crystal; symmetry; case; functional; 5 nm particle formation energy from slabs optimized with a machine learning potential rather than DFT [eV/atom]
trigonal CaFe₂O₆; P3̄1m; -; r²SCAN, with faces that a learned potential relaxed and DFT didn't; -1.696
monoclinic BaIn₂P₂; P2₁/m; -; r²SCAN+rVV10, with faces that a learned potential relaxed and DFT didn't; -0.623
monoclinic MgNiGe₂O₆; C2/c; -; r²SCAN+U, with faces that a learned potential relaxed and DFT didn't; -1.940
stannite Cu2CdSiTe4; I-42m; -; r²SCAN+rVV10, with faces that a learned potential relaxed and DFT didn't; -0.092
AuTi5N4; P63/mmc; -; r²SCAN, with faces that a learned potential relaxed and DFT didn't; -1.440
hafnon (hafnium(IV) silicate); -; face: (2 1 3); r²SCAN, with faces that a learned potential relaxed and DFT didn't; -3.305
tetragonal SbTe₃; P4/mmm; -; r²SCAN+rVV10, with faces that a learned potential relaxed and DFT didn't; 0.118
CaRh2O4; Pnma; -; r²SCAN, with faces that a learned potential relaxed and DFT didn't; -1.478
BaCa2O3; P-3m1; -; r²SCAN, with faces that a learned potential relaxed and DFT didn't; -2.897
tetragonal zinc carbodiimide; I4̄2d; -; r²SCAN, with faces that a learned potential relaxed and DFT didn't; -0.074
tetragonal Zr₃GeO₈; I4̄2m; face: (0 0 1); r²SCAN, with faces that a learned potential relaxed and DFT didn't; -3.117
orthorhombic Sc₅Hf₅Si₆; Amm2; -; r²SCAN, with faces that a learned potential relaxed and DFT didn't; -0.470